Relaxed structures from a DFT study of the reaction O-H* + Cu(dmap)2 → O-Cu(dmap)* + Hdmap (first ligand exchange; dmap = 1-dimethylamino-2-propoxo) on hydroxylated α-Al2O3(0001), with 15.3 bridging OH per nm²

They can include metastable forms and reference structures, such as a clean host or a free molecule. Learned potentials proposed many of the starting structures, and made any amorphous part.

A slab (Al49C10CuH45N2O86, net moment 1 μB), relaxed in r2SCAN+rVV10 with the first 35 atoms held:
193
Lattice="12.5758 0 0 -6.2879 10.891 0 0 0 25" pbc="T T F"
Al 0.001 0 6
Al 8.085 1.556 6
Al 3.594 3.112 6
Al -0.897 4.668 6
Al 7.187 6.224 6
Al 2.696 7.78 6
Al -1.796 9.335 6
O 11.002 0.59 6.137
O 1.299 1.069 6.137
O 3.871 1.453 6.137
O 6.511 2.146 6.137
O 9.383 2.625 6.137
O -0.621 3.009 6.137
O 2.019 3.702 6.137
O 4.892 4.181 6.137
O 7.464 4.565 6.137
O -2.472 5.258 6.137
O 0.401 5.737 6.137
O 2.972 6.121 6.137
O 5.612 6.814 6.137
O -4.091 7.293 6.137
O -1.519 7.677 6.137
O 1.121 8.369 6.137
O 3.994 8.848 6.137
O 6.565 9.233 6.137
O -3.37 9.925 6.137
O -0.498 10.404 6.137
O 2.074 10.789 6.137
Al 5.391 1.038 7.002
Al 0.899 2.594 7.002
Al 8.984 4.149 7.002
Al 4.492 5.705 7.002
Al 0.001 7.261 7.002
Al -4.491 8.817 7.002
Al 3.594 10.373 7.002
Al 2.696 0.519 7.28
Al 10.78 2.075 7.281
Al 6.289 3.631 7.28
Al 1.797 5.187 7.281
Al -2.694 6.742 7.28
Al 5.39 8.298 7.281
Al 0.899 9.854 7.28
O 4.277 0.063 8.276
O 6.789 0.559 8.277
O 9.599 0.933 8.279
O -0.216 1.622 8.282
O 2.295 2.118 8.278
O 5.108 2.49 8.277
O 7.869 3.178 8.28
O 10.383 3.67 8.278
O 0.616 4.043 8.28
O 3.375 4.733 8.281
O 5.889 5.227 8.279
O 8.698 5.6 8.279
O -1.115 6.288 8.278
O 1.401 6.782 8.279
O 4.207 7.155 8.283
O 6.969 7.845 8.283
O -3.093 8.338 8.277
O -0.282 8.711 8.276
O 2.48 9.401 8.278
O 4.994 9.895 8.278
O -4.774 10.269 8.28
Al 8.085 1.554 9.149
Al 3.596 3.11 9.147
Al -1.793 9.333 9.148
Al 0.002 0 9.151
Al -0.897 4.667 9.151
Al 7.186 6.22 9.152
Al 2.696 7.78 9.154
Al 5.389 1.037 9.61
Al 0.901 2.598 9.613
Al 8.978 4.151 9.61
Al 4.485 5.705 9.614
Al 0.001 7.258 9.61
Al -4.493 8.818 9.61
Al 3.591 10.373 9.61
O 3.86 1.67 10.441
O 8.363 0.12 10.463
O 11.187 0.477 10.471
O 1.115 0.969 10.471
O 6.699 2.033 10.464
O 9.196 2.52 10.464
O -0.62 3.231 10.468
O 2.204 3.592 10.486
O 4.7 4.079 10.464
O 7.46 4.787 10.467
O -2.29 5.142 10.466
O 0.213 5.625 10.459
O 2.971 6.333 10.48
O 5.792 6.7 10.476
O 8.297 7.188 10.466
O -1.519 7.9 10.459
O 1.307 8.258 10.461
O 3.806 8.746 10.464
O 6.565 9.459 10.466
O -3.185 9.811 10.465
O -0.681 10.298 10.462
Al 2.704 0.518 11.386
Al 10.776 2.075 11.377
Al 6.28 3.621 11.397
Al 1.789 5.182 11.414
Al -2.693 6.74 11.377
Al 5.388 8.301 11.383
Al 0.903 9.849 11.383
Al -0.015 0.027 11.723
Al 8.061 1.574 11.719
Al 3.585 3.116 11.711
Al -0.909 4.687 11.721
Al 7.164 6.242 11.723
Al 2.663 7.783 11.728
Al -1.814 9.354 11.717
O 5.124 2.65 12.528
O 6.944 0.438 12.608
O 9.607 1.1 12.567
O -0.414 1.562 12.62
O 2.484 1.989 12.632
H 0.321 2.202 12.598
O 7.679 3.101 12.632
O -2.05 3.561 12.606
H 8.443 3.704 12.634
O 0.618 4.228 12.603
O 6.051 5.108 12.623
O 8.708 5.771 12.572
O -1.317 6.219 12.606
O 1.538 6.66 12.585
H -0.558 6.829 12.615
O 4.214 7.347 12.574
O 6.769 7.768 12.631
O -2.94 8.222 12.61
H 7.528 8.376 12.641
O -0.275 8.876 12.566
O 2.274 9.315 12.63
O 5.159 9.786 12.629
H 3.024 9.934 12.645
O -4.762 10.436 12.567
O -2.212 10.87 12.622
H 4.822 0.604 12.654
O 3.188 4.616 12.694
H 3.931 5.246 12.696
H 7.338 0.149 13.435
H 2.956 1.717 13.429
H -1.651 3.262 13.426
H 6.504 4.717 13.375
H 4.281 7.741 13.443
H -2.525 7.933 13.426
H 5.607 9.474 13.419
H 9.763 1.37 13.472
H 5.065 2.755 13.496
H 0.821 4.599 13.479
H 8.862 6.063 13.47
H 1.673 6.416 13.515
H -0.113 9.15 13.468
H -4.551 10.693 13.464
H 0.879 1.597 14.536
H 5.174 6.281 14.524
H -1.037 5.864 14.846
H 6.828 2.113 14.863
H -0.22 3.477 15.02
O 4.216 2.677 15.073
Cu 2.943 4.053 15.121
O 1.602 5.37 15.071
H 6.218 4.442 15.207
C 4.815 6.447 15.538
H 3.9 7.043 15.511
H 2.186 0.986 15.586
C 1.228 1.51 15.562
H 5.969 0.827 15.73
C 6.344 1.85 15.808
C -0.582 6.064 15.819
H -0.256 7.106 15.828
C 0.212 3.684 16.003
C 0.617 5.157 16.044
H 0.487 0.939 16.141
N 1.416 2.844 16.136
C 5.18 2.795 16.075
C 5.665 4.243 16.126
H 5.584 6.99 16.109
N 4.509 5.16 16.165
H 7.083 1.892 16.613
H -1.328 5.929 16.608
H -0.531 3.426 16.773
H 6.341 4.433 16.973
H 4.753 2.54 17.067
H 1.019 5.373 17.054
C 1.785 2.696 17.546
C 4.075 5.388 17.545
H 3.135 5.94 17.541
H 2.74 2.177 17.617
H 1.866 3.672 18.02
H 1.024 2.111 18.081
H 3.935 4.437 18.054
H 4.828 5.971 18.096

A slab (Al49C10CuH45N2O86, net moment 1 μB), relaxed in r2SCAN+rVV10 with the first 35 atoms held:
193
Lattice="12.5758 0 0 -6.2879 10.891 0 0 0 25" pbc="T T F"
Al 0.001 0 6
Al 8.085 1.556 6
Al 3.594 3.112 6
Al -0.897 4.668 6
Al 7.187 6.224 6
Al 2.696 7.78 6
Al -1.796 9.335 6
O 11.002 0.59 6.137
O 1.299 1.069 6.137
O 3.871 1.453 6.137
O 6.511 2.146 6.137
O 9.383 2.625 6.137
O -0.621 3.009 6.137
O 2.019 3.702 6.137
O 4.892 4.181 6.137
O 7.464 4.565 6.137
O -2.472 5.258 6.137
O 0.401 5.737 6.137
O 2.972 6.121 6.137
O 5.612 6.814 6.137
O -4.091 7.293 6.137
O -1.519 7.677 6.137
O 1.121 8.369 6.137
O 3.994 8.848 6.137
O 6.565 9.233 6.137
O -3.37 9.925 6.137
O -0.498 10.404 6.137
O 2.074 10.789 6.137
Al 5.391 1.038 7.002
Al 0.899 2.594 7.002
Al 8.984 4.149 7.002
Al 4.492 5.705 7.002
Al 0.001 7.261 7.002
Al -4.491 8.817 7.002
Al 3.594 10.373 7.002
Al 2.696 0.518 7.281
Al 10.779 2.074 7.28
Al 6.289 3.631 7.28
Al 1.798 5.187 7.281
Al -2.693 6.743 7.281
Al 5.39 8.3 7.281
Al 0.899 9.854 7.281
O 4.277 0.063 8.281
O 6.788 0.56 8.277
O 9.596 0.933 8.277
O -0.216 1.621 8.28
O 2.298 2.114 8.279
O 5.105 2.488 8.276
O 7.865 3.181 8.28
O 10.38 3.669 8.276
O 0.613 4.042 8.281
O 3.378 4.733 8.277
O 5.891 5.23 8.28
O 8.698 5.602 8.279
O -1.11 6.287 8.28
O 1.403 6.777 8.282
O 4.206 7.156 8.279
O 6.972 7.851 8.279
O -3.089 8.339 8.277
O -0.279 8.709 8.278
O 2.478 9.401 8.278
O 4.992 9.895 8.278
O -4.773 10.272 8.281
Al 3.596 3.112 9.144
Al -0.001 0 9.155
Al 8.083 1.557 9.151
Al -0.903 4.663 9.151
Al 7.188 6.233 9.152
Al 2.697 7.782 9.156
Al -1.79 9.33 9.152
Al 5.392 1.029 9.61
Al 0.894 2.594 9.605
Al 8.975 4.157 9.611
Al 4.499 5.71 9.605
Al 0.005 7.252 9.614
Al -4.488 8.824 9.614
Al 3.585 10.375 9.612
O 8.354 0.121 10.462
O 11.181 0.482 10.466
O 1.105 0.977 10.477
O 3.877 1.664 10.465
O 6.685 2.037 10.466
O 9.179 2.521 10.454
O -0.628 3.219 10.471
O 2.213 3.586 10.465
O 4.703 4.071 10.459
O 7.454 4.801 10.468
O -2.28 5.145 10.456
O 0.221 5.612 10.47
O 2.983 6.321 10.477
O 5.798 6.726 10.46
O 8.307 7.19 10.461
O -1.512 7.894 10.464
O 1.316 8.239 10.469
O 3.803 8.744 10.46
O 6.574 9.475 10.466
O -3.185 9.813 10.472
O -0.675 10.289 10.462
Al 2.691 0.516 11.405
Al 10.737 2.064 11.375
Al 6.291 3.648 11.394
Al 1.806 5.163 11.383
Al -2.681 6.734 11.386
Al 5.395 8.338 11.384
Al 0.912 9.837 11.384
Al -0.017 0.045 11.735
Al 8.029 1.586 11.726
Al 3.619 3.076 11.707
Al -0.899 4.672 11.722
Al 7.176 6.262 11.722
Al 2.699 7.763 11.734
Al -1.811 9.356 11.722
O 8.711 5.763 12.548
O 6.929 0.43 12.612
O 9.564 1.104 12.562
O 2.482 2.004 12.62
H 1.688 2.556 12.614
O 5.147 2.679 12.58
O 7.65 3.128 12.609
O 10.495 3.572 12.565
H 8.4 3.744 12.627
O 0.648 4.14 12.588
H 4.046 5.067 12.579
O 5.948 5.189 12.554
O -1.307 6.187 12.63
O 1.556 6.621 12.583
O 4.252 7.434 12.621
O 6.783 7.787 12.617
O -2.934 8.216 12.604
O -0.269 8.865 12.568
O 2.279 9.296 12.621
O 5.128 9.814 12.586
H 3.041 9.901 12.645
O -4.773 10.469 12.596
O -2.217 10.88 12.613
H 4.82 0.605 12.659
O -0.499 1.542 12.657
H 0.073 2.318 12.702
O 3.202 4.596 12.665
H 4.68 6.577 12.742
H -0.559 6.808 12.656
H 7.537 8.399 12.655
H 7.335 0.159 13.439
H -2.562 7.936 13.443
H 5.419 9.45 13.425
H 9.775 1.329 13.467
H 5.298 2.963 13.487
H -1.844 3.374 13.472
H 0.848 4.404 13.524
H 5.931 4.945 13.506
H 8.893 5.937 13.47
H 1.719 6.361 13.493
H -0.093 9.136 13.468
H -4.57 10.825 13.463
H 3.588 1.507 14.446
H 3.097 7.861 14.511
H 7.363 6.262 14.807
H 1.456 2.073 14.92
H -0.744 2.919 14.875
H 5.188 7.197 14.929
O 5.199 4.552 15.048
Cu 3.305 4.614 15.126
O 1.414 4.708 15.092
C 3.847 1.628 15.494
H -1.122 4.535 15.529
C 2.787 7.649 15.53
H 4.906 1.873 15.59
H 7.75 4.694 15.555
H 1.731 7.376 15.55
C -0.631 3.583 15.738
C 7.25 5.653 15.707
C 1.608 2.483 15.921
C 5.024 6.765 15.92
H 3.649 0.687 16.028
C 0.853 3.808 16.008
C 5.768 5.431 15.982
N 3.056 2.718 16.078
N 3.574 6.535 16.071
H 2.933 8.553 16.139
H 7.73 6.175 16.538
H -1.124 3.111 16.591
H 1.252 1.748 16.661
H 5.383 7.477 16.68
H 0.946 4.208 17.036
H 5.674 5.013 17.004
C 3.412 2.851 17.493
H 2.164 6.07 17.548
C 3.214 6.355 17.48
H 4.459 3.145 17.573
H 3.83 5.583 17.935
H 3.274 1.892 18.012
H 2.787 3.599 17.975
H 3.362 7.293 18.036

A slab (Al49C10CuH45N2O86, net moment 1 μB), relaxed in r2SCAN+rVV10 with the first 35 atoms held:
193
Lattice="12.5758 0 0 -6.2879 10.891 0 0 0 25" pbc="T T F"
Al 0.001 0 6
Al 8.085 1.556 6
Al 3.594 3.112 6
Al -0.897 4.668 6
Al 7.187 6.224 6
Al 2.696 7.78 6
Al -1.796 9.335 6
O 11.002 0.59 6.137
O 1.299 1.069 6.137
O 3.871 1.453 6.137
O 6.511 2.146 6.137
O 9.383 2.625 6.137
O -0.621 3.009 6.137
O 2.019 3.702 6.137
O 4.892 4.181 6.137
O 7.464 4.565 6.137
O -2.472 5.258 6.137
O 0.401 5.737 6.137
O 2.972 6.121 6.137
O 5.612 6.814 6.137
O -4.091 7.293 6.137
O -1.519 7.677 6.137
O 1.121 8.369 6.137
O 3.994 8.848 6.137
O 6.565 9.233 6.137
O -3.37 9.925 6.137
O -0.498 10.404 6.137
O 2.074 10.789 6.137
Al 5.391 1.038 7.002
Al 0.899 2.594 7.002
Al 8.984 4.149 7.002
Al 4.492 5.705 7.002
Al 0.001 7.261 7.002
Al -4.491 8.817 7.002
Al 3.594 10.373 7.002
Al 2.695 0.52 7.283
Al 10.78 2.074 7.28
Al 6.288 3.63 7.281
Al 1.797 5.185 7.279
Al -2.694 6.743 7.28
Al 5.391 8.299 7.281
Al 0.898 9.856 7.281
O 4.275 0.069 8.283
O 6.788 0.56 8.275
O 9.598 0.93 8.277
O -0.217 1.619 8.279
O 2.296 2.115 8.281
O 5.103 2.492 8.284
O 7.868 3.177 8.278
O 10.381 3.671 8.275
O 0.614 4.044 8.275
O 3.378 4.735 8.277
O 5.89 5.227 8.279
O 8.7 5.602 8.276
O -1.115 6.29 8.279
O 1.399 6.78 8.279
O 4.206 7.155 8.28
O 6.973 7.845 8.28
O -3.089 8.341 8.28
O -0.283 8.713 8.278
O 2.481 9.397 8.283
O 4.993 9.89 8.281
O -4.774 10.267 8.279
Al 8.084 1.553 9.149
Al -0.895 4.664 9.143
Al 7.189 6.224 9.148
Al 2.694 7.774 9.149
Al 3.589 3.115 9.158
Al -1.793 9.34 9.152
Al -6.284 10.89 9.153
Al 5.382 1.046 9.619
Al 0.9 2.589 9.616
Al 8.981 4.148 9.607
Al 4.489 5.706 9.606
Al -0.002 7.262 9.606
Al -4.485 8.823 9.614
Al 3.59 10.364 9.611
O 8.361 0.119 10.461
O 11.181 0.466 10.468
O 1.105 0.956 10.466
O 3.863 1.681 10.478
O 6.693 2.039 10.466
O 9.196 2.517 10.456
O -0.628 3.227 10.454
O 2.203 3.606 10.457
O 4.691 4.089 10.478
O 7.471 4.791 10.457
O -2.289 5.147 10.464
O 0.204 5.631 10.46
O 2.968 6.326 10.476
O 5.8 6.708 10.46
O 8.313 7.189 10.463
O -1.512 7.904 10.466
O 1.306 8.253 10.464
O 3.812 8.726 10.474
O 6.569 9.453 10.468
O -3.186 9.818 10.479
O -0.678 10.302 10.464
Al 2.689 0.524 11.433
Al 10.772 2.064 11.37
Al 6.286 3.65 11.395
Al 1.765 5.173 11.389
Al -2.676 6.75 11.388
Al 5.407 8.29 11.379
Al 0.908 9.851 11.384
Al 12.549 0.012 11.725
Al 8.056 1.588 11.719
Al 3.57 3.122 11.733
Al -0.941 4.676 11.707
Al 7.217 6.237 11.716
Al 2.669 7.772 11.714
Al -1.81 9.364 11.718
O 6.954 0.437 12.619
O 9.597 1.096 12.563
O -0.436 1.536 12.624
O 2.425 2.012 12.566
H 0.323 2.147 12.628
O 5.124 2.673 12.563
O 7.65 3.106 12.614
O 10.525 3.539 12.606
O 0.591 4.192 12.551
O 6.083 5.134 12.605
H 5.282 5.675 12.596
O 8.745 5.761 12.558
O -1.298 6.208 12.629
O 1.554 6.651 12.61
H -0.529 6.806 12.623
O 4.223 7.246 12.588
O 6.775 7.755 12.618
O -2.931 8.225 12.609
O -0.272 8.888 12.584
O 2.294 9.305 12.61
O 5.135 9.75 12.608
H 3.049 9.919 12.631
O -4.784 10.442 12.601
O -2.21 10.872 12.63
H 4.799 0.631 12.669
H 8.382 3.739 12.679
O 3.092 4.593 12.711
H 7.515 8.385 12.659
H 3.661 5.362 12.828
H 7.385 0.158 13.431
H 5.36 3.008 13.427
H -1.601 3.197 13.383
H 0.789 4.462 13.448
H -2.536 7.941 13.436
H 5.534 9.462 13.433
H 9.762 1.379 13.462
H 2.386 2.058 13.541
H 8.849 6 13.478
H 1.908 6.474 13.504
H 4.27 7.518 13.51
H -0.161 9.248 13.464
H -4.635 10.776 13.488
H 5.545 4.476 14.619
H -0.949 4.794 14.566
H 3.399 0.227 14.844
H 1.642 8.647 14.757
H 0.066 6.656 14.974
H 4.772 2.273 15.095
O 2.694 6.28 15.195
O 2.139 2.575 15.27
Cu 2.445 4.425 15.339
H -0.506 3.251 15.37
C -0.706 4.316 15.514
C 5.442 4.661 15.686
C 2.994 0.4 15.846
H 5.292 5.733 15.815
C 1.895 8.463 15.803
H 1.978 0.002 15.895
C 0.447 6.417 15.972
H 2.902 8.854 15.966
C 4.374 2.487 16.089
N 0.486 4.945 16.091
C 1.866 6.971 16.089
C 2.97 1.888 16.162
H -1.57 4.437 16.183
H 6.368 4.356 16.192
N 4.287 3.955 16.251
H 1.206 9.008 16.457
H -2.683 10.742 16.568
H -0.236 6.848 16.721
H 5.061 2.058 16.834
H 2.212 6.819 17.132
H 2.598 2.005 17.202
H 0.734 3.439 17.521
C 0.603 4.521 17.491
C 4.177 4.31 17.671
H 3.981 5.379 17.758
H -0.305 4.79 18.049
H 1.456 5.002 17.964
H 3.369 3.752 18.141
H 5.114 4.078 18.197

A slab (Al49C10CuH45N2O86, net moment 1 μB), relaxed in r2SCAN+rVV10 with the first 35 atoms held:
193
Lattice="12.5758 0 0 -6.2879 10.891 0 0 0 25" pbc="T T F"
Al 0.001 0 6
Al 8.085 1.556 6
Al 3.594 3.112 6
Al -0.897 4.668 6
Al 7.187 6.224 6
Al 2.696 7.78 6
Al -1.796 9.335 6
O 11.002 0.59 6.137
O 1.299 1.069 6.137
O 3.871 1.453 6.137
O 6.511 2.146 6.137
O 9.383 2.625 6.137
O -0.621 3.009 6.137
O 2.019 3.702 6.137
O 4.892 4.181 6.137
O 7.464 4.565 6.137
O -2.472 5.258 6.137
O 0.401 5.737 6.137
O 2.972 6.121 6.137
O 5.612 6.814 6.137
O -4.091 7.293 6.137
O -1.519 7.677 6.137
O 1.121 8.369 6.137
O 3.994 8.848 6.137
O 6.565 9.233 6.137
O -3.37 9.925 6.137
O -0.498 10.404 6.137
O 2.074 10.788 6.137
Al 5.39 1.038 7.002
Al 0.899 2.594 7.002
Al 8.984 4.149 7.002
Al 4.492 5.705 7.002
Al 0.001 7.261 7.002
Al -4.49 8.817 7.002
Al 3.594 10.373 7.002
Al 2.696 0.519 7.281
Al 10.78 2.075 7.281
Al 6.289 3.631 7.281
Al 1.797 5.187 7.282
Al -2.694 6.743 7.28
Al 5.39 8.298 7.282
Al 0.899 9.854 7.28
O 4.276 0.063 8.277
O 6.789 0.559 8.277
O 9.598 0.933 8.279
O -0.216 1.622 8.283
O 2.295 2.118 8.278
O 5.108 2.49 8.277
O 7.869 3.178 8.28
O 10.383 3.67 8.278
O 0.616 4.043 8.28
O 3.375 4.732 8.281
O 5.889 5.227 8.279
O 8.698 5.601 8.279
O -1.115 6.288 8.279
O 1.401 6.782 8.279
O 4.207 7.155 8.283
O 6.969 7.845 8.283
O -3.093 8.338 8.277
O -0.283 8.711 8.276
O 2.48 9.401 8.278
O 4.994 9.895 8.278
O -4.775 10.269 8.28
Al 8.085 1.554 9.149
Al 3.596 3.11 9.148
Al -1.794 9.333 9.148
Al 0.002 0 9.151
Al -0.897 4.667 9.151
Al 7.186 6.22 9.152
Al 2.696 7.78 9.155
Al 5.388 1.037 9.611
Al 0.901 2.598 9.613
Al 8.977 4.15 9.611
Al 4.485 5.705 9.615
Al 0 7.258 9.611
Al -4.493 8.818 9.611
Al 3.591 10.372 9.61
O 3.859 1.67 10.442
O 8.363 0.12 10.463
O 11.186 0.477 10.47
O 1.115 0.968 10.471
O 6.698 2.033 10.465
O 9.196 2.52 10.464
O -0.619 3.231 10.468
O 2.203 3.593 10.485
O 4.7 4.079 10.465
O 7.46 4.786 10.466
O -2.29 5.142 10.467
O 0.212 5.625 10.459
O 2.971 6.334 10.478
O 5.792 6.7 10.476
O 8.297 7.188 10.466
O -1.52 7.9 10.459
O 1.307 8.259 10.459
O 3.806 8.745 10.464
O 6.565 9.458 10.467
O -3.186 9.811 10.467
O -0.682 10.298 10.462
Al 2.703 0.518 11.39
Al 10.775 2.075 11.377
Al 6.279 3.621 11.398
Al 1.789 5.184 11.414
Al -2.693 6.74 11.378
Al 5.387 8.3 11.385
Al 0.903 9.849 11.382
Al -0.016 0.026 11.722
Al 8.061 1.573 11.72
Al 3.583 3.116 11.711
Al -0.91 4.687 11.722
Al 7.165 6.242 11.722
Al 2.662 7.783 11.728
Al -1.814 9.354 11.718
O 5.122 2.651 12.53
O 6.944 0.437 12.608
O 9.607 1.1 12.567
O -0.414 1.562 12.617
O 2.481 1.99 12.632
H 0.323 2.197 12.593
O 7.678 3.1 12.633
O -2.049 3.56 12.607
H 8.443 3.702 12.636
O 0.617 4.23 12.606
O 6.053 5.108 12.622
O 8.708 5.771 12.573
O -1.316 6.219 12.607
O 1.537 6.661 12.582
H -0.557 6.829 12.612
O 4.213 7.342 12.574
O 6.768 7.767 12.631
O -2.94 8.222 12.61
H 7.526 8.377 12.645
O -0.275 8.876 12.565
O 2.274 9.315 12.631
O 5.156 9.786 12.627
H 3.025 9.932 12.647
O -4.765 10.437 12.572
O -2.213 10.87 12.622
H 4.819 0.605 12.657
O 3.187 4.618 12.692
H 3.927 5.25 12.695
H 7.337 0.145 13.434
H 2.943 1.735 13.441
H -1.648 3.259 13.425
H 6.51 4.72 13.373
H 4.282 7.72 13.45
H -2.527 7.936 13.428
H 5.6 9.476 13.421
H 9.763 1.369 13.472
H 5.054 2.758 13.497
H 0.818 4.612 13.476
H 8.861 6.065 13.47
H 1.672 6.422 13.516
H -0.108 9.14 13.469
H -4.562 10.711 13.466
H 0.806 1.708 14.549
H 5.225 6.26 14.516
H 6.762 2.029 14.85
H -0.976 6.037 14.861
O 4.167 2.671 15.069
H -0.255 3.625 15.053
Cu 2.939 4.088 15.121
O 1.641 5.448 15.068
H 6.218 4.37 15.181
C 4.888 6.428 15.537
H 3.993 7.056 15.53
H 2.077 1.053 15.613
C 1.14 1.614 15.579
H 5.865 0.77 15.718
C 6.272 1.78 15.796
C -0.507 6.229 15.83
H -0.143 7.259 15.832
C 0.2 3.822 16.027
C 5.14 2.762 16.066
C 5.67 4.194 16.108
C 0.659 5.28 16.051
H 5.682 6.94 16.101
H 0.374 1.072 16.153
N 1.376 2.94 16.152
N 4.546 5.148 16.16
H 7.014 1.799 16.599
H -1.254 6.126 16.623
H -0.541 3.597 16.809
H 6.365 4.364 16.945
H 4.71 2.524 17.061
H 1.078 5.489 17.056
C 4.133 5.383 17.544
H 2.684 2.228 17.626
C 1.747 2.781 17.559
H 3.211 5.967 17.552
H 1.867 3.753 18.032
H 0.969 2.224 18.101
H 3.964 4.435 18.05
H 4.909 5.938 18.091

A slab (Al49C5CuH32NO85, net moment 1 μB), relaxed in r2SCAN+rVV10 with the first 35 atoms held:
173
Lattice="12.5758 0 0 -6.2879 10.891 0 0 0 25" pbc="T T F"
Al 0.001 0 6
Al 8.085 1.556 6
Al 3.594 3.112 6
Al -0.897 4.668 6
Al 7.187 6.224 6
Al 2.696 7.78 6
Al -1.796 9.335 6
O 11.002 0.59 6.137
O 1.299 1.069 6.137
O 3.871 1.453 6.137
O 6.511 2.146 6.137
O 9.383 2.625 6.137
O -0.621 3.009 6.137
O 2.019 3.702 6.137
O 4.892 4.181 6.137
O 7.464 4.565 6.137
O -2.472 5.258 6.137
O 0.401 5.737 6.137
O 2.972 6.121 6.137
O 5.612 6.814 6.137
O -4.091 7.293 6.137
O -1.519 7.677 6.137
O 1.121 8.369 6.137
O 3.994 8.848 6.137
O 6.565 9.233 6.137
O -3.37 9.925 6.137
O -0.498 10.404 6.137
O 2.074 10.789 6.137
Al 5.391 1.038 7.002
Al 0.899 2.594 7.002
Al 8.984 4.149 7.002
Al 4.492 5.705 7.002
Al 0.001 7.261 7.002
Al -4.491 8.817 7.002
Al 3.594 10.373 7.002
Al 2.696 0.52 7.282
Al 10.78 2.075 7.281
Al 6.288 3.63 7.281
Al 1.798 5.186 7.281
Al -2.694 6.743 7.28
Al 5.39 8.299 7.28
Al 0.899 9.855 7.28
O 4.276 0.066 8.282
O 6.789 0.56 8.278
O 9.597 0.933 8.279
O -0.216 1.62 8.281
O 2.297 2.114 8.282
O 5.105 2.489 8.282
O 7.867 3.177 8.279
O 10.381 3.671 8.276
O 0.615 4.043 8.279
O 3.376 4.73 8.28
O 5.888 5.226 8.278
O 8.699 5.602 8.276
O -1.114 6.289 8.28
O 1.399 6.782 8.277
O 4.207 7.155 8.276
O 6.972 7.846 8.278
O -3.09 8.34 8.278
O -0.282 8.712 8.278
O 2.479 9.401 8.278
O 4.993 9.895 8.278
O -4.774 10.269 8.28
Al -0.897 4.665 9.148
Al 7.185 6.223 9.147
Al 2.697 7.779 9.146
Al -1.791 9.335 9.149
Al 8.084 1.556 9.151
Al 3.594 3.109 9.162
Al -6.286 10.889 9.154
Al 5.387 1.042 9.616
Al 0.894 2.592 9.613
Al 8.976 4.151 9.61
Al 4.488 5.702 9.61
Al 0.004 7.258 9.61
Al -4.491 8.82 9.608
Al 3.59 10.374 9.61
O 8.361 0.122 10.465
O 11.184 0.475 10.471
O 1.11 0.964 10.471
O 3.869 1.676 10.474
O 6.69 2.038 10.471
O 9.195 2.522 10.463
O -0.628 3.228 10.461
O 2.199 3.585 10.476
O 4.689 4.075 10.472
O 7.459 4.793 10.456
O -2.288 5.147 10.462
O 0.212 5.625 10.464
O 2.965 6.332 10.459
O 5.797 6.713 10.46
O 8.307 7.19 10.46
O -1.511 7.901 10.465
O 1.31 8.257 10.464
O 3.807 8.743 10.459
O 6.567 9.458 10.463
O -3.182 9.812 10.468
O -0.679 10.3 10.467
Al 2.696 0.514 11.386
Al 10.776 2.07 11.383
Al 6.277 3.644 11.398
Al 1.796 5.172 11.39
Al -2.685 6.745 11.38
Al 5.396 8.306 11.389
Al 0.911 9.848 11.385
Al 12.552 0.014 11.731
Al 8.056 1.588 11.72
Al 3.559 3.137 11.75
Al -0.933 4.686 11.716
Al 7.192 6.25 11.713
Al 2.697 7.785 11.708
Al -1.811 9.357 11.718
O 6.024 5.156 12.548
O 8.728 5.759 12.547
H 4.504 6.419 12.484
O 6.949 0.438 12.616
H 4.824 0.603 12.649
O 9.596 1.106 12.572
O -0.427 1.538 12.634
O 2.448 1.971 12.627
H 0.329 2.149 12.645
O 5.108 2.682 12.595
O 7.648 3.105 12.622
O -2.049 3.552 12.614
O 0.594 4.2 12.564
O -1.316 6.212 12.629
O 1.518 6.677 12.568
H -0.558 6.821 12.632
O 4.233 7.346 12.602
O 6.787 7.77 12.622
O -2.936 8.223 12.606
H 7.537 8.39 12.637
O -0.273 8.886 12.583
O 2.293 9.304 12.627
O 5.126 9.771 12.597
H 3.05 9.915 12.642
O -4.769 10.423 12.568
O -2.212 10.873 12.633
H 8.385 3.736 12.659
O 3.115 4.628 12.665
H 7.372 0.163 13.432
H 2.88 1.663 13.428
H -1.622 3.254 13.421
H 1.81 6.444 13.449
H -2.538 7.924 13.427
H 5.454 9.41 13.424
H 9.754 1.402 13.468
H 5.343 2.909 13.498
H 0.787 4.415 13.474
H 6.143 4.917 13.481
H 8.911 5.95 13.465
H -0.147 9.235 13.465
H -4.607 10.691 13.471
Cu 3.772 5.124 14.243
H 3.105 8.047 14.677
H 7.37 6.38 14.939
O 5.347 4.566 15.083
H 5.256 7.305 15.188
H 1.692 7.268 15.422
C 2.739 7.539 15.569
H 7.865 4.88 15.762
N 3.535 6.324 15.814
C 7.276 5.793 15.857
C 4.955 6.697 16.047
C 5.813 5.434 16.081
H 2.804 8.209 16.436
H 1.937 5.336 16.747
H 7.672 6.381 16.69
C 2.98 5.574 16.953
H 5.037 7.294 16.967
H 3.535 4.65 17.092
H 5.718 4.952 17.07
H 3.034 6.178 17.867
